DFT results

Task: estimate the DFT-PBEsol result for Zn3Ga in Immm.
Answer: density of states within about 0.2 eV of the Fermi level 0.289 states/eV per atom and mean Fermi velocity 12.96 10⁵ m/s

Task: estimate the DFT-r2SCAN result for SrNbPS6 in P312, #149 (remark: doubtful).
Answer: density of states within about 0.2 eV of the Fermi level 0.065 states/eV per atom

Q: What does PBE+rVV10L give for Li2MnCoP2 in P-4m2, #115 (+1% equibiaxial strain in (001), other strain components zero)?
A: The density of states within about 0.2 eV of the Fermi level is 0.539 states/eV per atom, the energy relative to the unstrained cell is 1.721 meV/atom and the mean in-plane stress, positive in tension is 2.087 GPa.

Task: estimate the DFT-r2SCAN result for MnCo2Pd in P4mm, #99.
Answer: density of states within about 0.2 eV of the Fermi level 0.587 states/eV per atom, mean Fermi velocity 3.589 10⁵ m/s, spin polarisation near the Fermi level -50.81 % and largest spin moment on one atom 3.715 μB

Q: What does optB88-vdW give for V3NbC4 in Cmmm?
A: The density of states within about 0.2 eV of the Fermi level is 0.507 states/eV per atom.

Q: What does DFT-PBEsol give for ordered HgTe0.5S0.5 in P4/mmm, #123?
A: The density of states within about 0.2 eV of the Fermi level is 0.459 states/eV per atom and the mean Fermi velocity is 6.929 10⁵ m/s.

Q: What does WC give for TaVMoC2 in R3m, #160?
A: The density of states within about 0.2 eV of the Fermi level is 0.650 states/eV per atom.

Q: What does DFT-r2SCAN give for Re3Si in Pm-3n, #223?
A: The density of states within about 0.2 eV of the Fermi level is 0.852 states/eV per atom.

Q: What does optB88-vdW give for MoZr2N3 in P-3m1, #164?
A: The density of states within about 0.2 eV of the Fermi level is 0.532 states/eV per atom.

Q: What does DFT (LDA) give for Nb5CN4 in R-3m, #166 (at 10 GPa)?
A: The density of states within about 0.2 eV of the Fermi level is 0.411 states/eV per atom.

Task: estimate the DFT-PBE result for ZrAu2 in I4/mmm.
Answer: density of states within about 0.2 eV of the Fermi level 0.584 states/eV per atom and mean Fermi velocity 2.447 10⁵ m/s

Q: What does WC give for ordered Hf1.5Zr0.5CN in I4/mmm, #139?
A: The density of states within about 0.2 eV of the Fermi level is 0.229 states/eV per atom.

Q: What does WC give for AuCu3-type ScIn3 in Pm-3m, #221?
A: The density of states within about 0.2 eV of the Fermi level is 0.515 states/eV per atom.

Q: What does LAK give for Y2GaIn2As in Amm2, #38?
A: The density of states within about 0.2 eV of the Fermi level is 0.294 states/eV per atom.

Task: estimate the DFT-PBEsol result for FePt2Ni2 in Imm2, #44.
Answer: density of states within about 0.2 eV of the Fermi level 1.138 states/eV per atom, spin polarisation near the Fermi level -54.88 % and largest spin moment on one atom 2.863 μB

Task: estimate the AM05 result for NaSb in P4/mmm, #123 (remark: doubtful).
Answer: density of states within about 0.2 eV of the Fermi level 0.366 states/eV per atom

Q: What does DFT-PBE give for PtNiSi2 in Pmc21, #26 (shear strain of +3% between the [100] and [010] directions)?
A: The density of states within about 0.2 eV of the Fermi level is 0.239 states/eV per atom.

Q: What does PBE+D3(BJ) give for AgAlOSe in Pmm2, #25 (at 2 GPa)?
A: The density of states within about 0.2 eV of the Fermi level is 0.319 states/eV per atom and the mean Fermi velocity is 4.833 10⁵ m/s.

Q: What does DFT-r2SCAN give for Ni4As3Bi in Pmm2, #25 (uniaxial strain ∥ [100]: -0.5%)?
A: The density of states within about 0.2 eV of the Fermi level is 0.569 states/eV per atom.

Task: estimate the rSCAN result for LaRhSi3 in I4mm.
Answer: density of states within about 0.2 eV of the Fermi level 0.336 states/eV per atom

Q: What does r2SCAN+rVV10 give for YPd2Si2 in I4/mmm, #139 (lattice fixed to that of YNi2Si2)?
A: The density of states within about 0.2 eV of the Fermi level is 0.406 states/eV per atom.

Task: estimate the DFT-PBEsol result for Ti2CN in R-3m, #166 (uniaxial strain ∥ [0001]: +1.6%, transverse dimensions constant).
Answer: density of states within about 0.2 eV of the Fermi level 0.335 states/eV per atom, energy relative to the unstrained cell 3.839 meV/atom and uniaxial stress, positive in tension 8.175 GPa

Q: What does DFT-PBE give for CoNiGeSi in P21, #4 (uniaxial strain ∥ [010]: +2.4%)?
A: The density of states within about 0.2 eV of the Fermi level is 0.489 states/eV per atom, the energy relative to the unstrained cell is 3.108 meV/atom and the uniaxial stress, positive in tension is 3.334 GPa.

Task: estimate the WC result for Zr4C3N in R-3m, #166 (biaxially strained by -2.25% in the (0001) plane).
Answer: density of states within about 0.2 eV of the Fermi level 0.187 states/eV per atom

Q: What does AM05 give for HfZrSe4 in Cmmm (at 4 GPa)?
A: The density of states within about 0.2 eV of the Fermi level is 0.086 states/eV per atom.

Task: estimate the SCAN result for TiIrO3 in R3c, #161.
Answer: density of states within about 0.2 eV of the Fermi level 0.533 states/eV per atom, spin polarisation near the Fermi level 96.55 % and largest spin moment on one atom 0.672 μB

Q: What does DFT-r2SCAN give for HfCoGa5 in P4/mmm, #123?
A: The density of states within about 0.2 eV of the Fermi level is 0.338 states/eV per atom.

Q: What does r2SCAN+rVV10 give for NbMoN2 in Imm2, #44 (+3% equibiaxial strain in (001), other strain components zero)?
A: The density of states within about 0.2 eV of the Fermi level is 0.382 states/eV per atom.

Q: What does DFT-PBE give for A15 V3Pt in Pm-3n, #223 (biaxially strained by +3% in the (110) plane)?
A: The density of states within about 0.2 eV of the Fermi level is 1.420 states/eV per atom and the mean in-plane stress, positive in tension is 9.921 GPa.

Task: estimate the RPBE+D3 result for ordered SnSSe0.5Te0.5 in P3m1, #156 (biaxially strained by +2% in the (0001) plane).
Answer: density of states within about 0.2 eV of the Fermi level 0.236 states/eV per atom

Task: estimate the DFT-PBE result for PtPdSi2 in Pmn21, #31 (at 3 GPa).
Answer: density of states within about 0.2 eV of the Fermi level 0.238 states/eV per atom

Task: estimate the GFN1-xTB (tight binding) result for rock-salt GeC in Fm-3m (+3% biaxial strain in the (001) plane, other dimensions held).
Answer: density of states within about 0.2 eV of the Fermi level 0.511 states/eV per atom, mean Fermi velocity 5.682 10⁵ m/s, energy relative to the unstrained cell 21.67 meV/atom and mean in-plane stress, positive in tension 10.31 GPa